Simulation summary

Compound & Space group & System & Theory & Remark & Result & measured \\
\hline
Cs2Li4UO6 & P-3m1 & - & r2SCAN meta-GGA & - & formation energy per atom -2.29 eV per atom & - \\
S$_{8}$Ta$_{2}$TiV & P2/m & - & r2SCAN+D3(BJ)-ATM & - & volume 19.3 Å^3/atom & - \\
GeMn$_{2}$ & P6$_{3}$/mmc & no spin & BEEF-vdW & - & N(E) within ~0.4 eV of E$_{F}$ 1.999 states/eV per atom; energy relative to the FM-initialized state 365.4 meV per Mn atom & - \\
ordered Zr$_{0.5}$Ti$_{0.5}$FeIrSi & P$\bar{4}$m2 & - & revTPSS & - & N(E) within ~0.2 eV of E$_{F}$ 0.480 states/eV per atom & - \\
Pd4CoNiIn6 & I4/mmm & - & DFT (PBEsol) & - & volume 16.4 Å^3/atom & - \\
CPbTa$_{3}$ & Cmcm & - & HSE06 hybrid DFT & - & lowest optical-branch frequency at the BZ center (negative for an imaginary mode) 75.21 cm^-1 & - \\
Pb$_{7}$S$_{2}$Se$_{2}$Te$_{3}$ & C2/m & - & HSE06 hybrid DFT & - & theoretical lowest direct bandgap 0.874 eV & - \\
AsCoLa & I4$_{1}$md & - & MACE-MPA-0 (machine-learned potential) & - & C44 35.49 GPa; ν$_{VRH}$ 0.317; v$_{L}$ (polycrystal) 4.311 km/s; transverse acoustic velocity v$_{T}$ in polycrystalline form 2.230 km/s; Debye temperature from elastic constants 272.6 K & - \\
xenon tetrafluoride (XeF$_{4}$) & I4/m & at 4 GPa & HSE06+D3 & - & theoretical lowest direct bandgap 5.075 eV & - \\
carbon dioxide (CO$_{2}$) & Pbcn & - & HSE06+D3 & doubtful & hole eff. mass (directional harmonic avg.) 3.464 m_e & - \\
AsHInNa & P6$_{3}$mc & - & DFT-LDA & - & volume 19.9 Å^3/atom & - \\
CGe$_{6}$Si$_{6}$Sn & R3m & - & SG4 & - & N(E) within ~0.4 eV of E$_{F}$ 0.113 states/eV per atom & - \\
AgRh$_{8}$ & I4/mmm & - & HSE06 hybrid DFT & - & theoretical energy band gap 0.00 eV & - \\
Ru2PdNiSiGe3 & P1 & P1 order with 50% unlike pairs & HSE06 hybrid DFT & doubtful: it includes the strain energy of another functional's geometry & formation energy per atom -0.49 eV per atom & - \\
C$_{19}$Cr$_{2}$Fe$_{3}$O$_{19}$Sb$_{2}$ & P$\bar{1}$ & - & HSE06 hybrid DFT & - & theoretical energy band gap 2.78 eV & - \\
Cu$_{2}$HgS$_{4}$Sb & I$\bar{4}$2m & - & DFT (PBEsol) & - & N(E) within ~0.2 eV of E$_{F}$ 0.408 states/eV per atom & - \\
ordered SrSn$_{0.75}$Si$_{0.25}$ & Pmm2 & - & DFT (PBEsol) & - & N(E) within ~0.2 eV of E$_{F}$ 0.456 states/eV per atom & - \\
PtNi2Ge4 & R-3m & - & r2SCAN meta-GGA & - & volume 15.3 Å^3/atom & - \\
BaMg2Si2O7 & C2/c & +1.5% biaxial strain in the (001) plane & PET-MAD-S 1.6 (machine-learned potential) & without LO-TO splitting & highest phonon wavenumber at q = 0 (without LO–TO splitting) 1020 cm^-1 & - \\
Co$_{3}$H$_{8}$O$_{12}$P$_{2}$ & P2$_{1}$/c & - & TPSSh & - & max. atomic spin moment m$_{s}$ 2.711 Bohr magnetons & - \\
gold (Au) & - & +1.5% biaxial strain in the (111) plane & MVS & - & optical reflectivity at a wavelength of 589 nm 92.72 %; n at 589 nm 0.215; extinction coefficient at 589 nm 3.221; n at 193 nm 1.358; extinction coefficient at 193 nm 1.215 & unstrained Au (Fm-3m): refractive index = 0.21 (at 600 nm, 298 K, bulk sample) \\
AgHg$_{2}$InS$_{2}$Se$_{2}$ & Pc & - & r2SCAN meta-GGA & - & volume 27.0 Å^3/atom & - \\
Ga$_{2}$InLaPd & Imm2 & +4.5% biaxial strain in the (100) plane & DFT (PBEsol) & - & volume 22.0 Å^3/atom & - \\
CNTaZr & R$\bar{3}$m & - & TPSS & doubtful: it includes the strain energy of another functional's geometry & formation energy per atom -1.18 eV per atom & - \\